Simulation summary

With ωB97X-D3(BJ), we obtain for gaseous SiOClBr (name: bromochlorooxosilicon) a harmonic wavenumber (mode 1 of 6 in ascending order) of 169 cm-1, a harmonic wavenumber (mode 2 of 6 in ascending order) of 252 cm-1, a harmonic wavenumber (mode 3 of 6 in ascending order) of 286 cm-1, a harmonic wavenumber (mode 4 of 6 in ascending order) of 434 cm-1, a harmonic wavenumber (mode 5 of 6 in ascending order) of 619 cm-1 and a harmonic wavenumber (mode 6 of 6 in ascending order) of 1295 cm-1.
Calculations on an O atom (bonded to 1 Ga and 3 Zn at 1.84 to 2.14 Å) in glassy InGaZnO4 (quenched, defect-free, sample ID 3) with HSE06 on r²SCAN geometries (remark: such values missed their lab check; a learned potential made the glass) yield a quadrupole coupling C_Q of ¹⁷O of -4.06 MHz.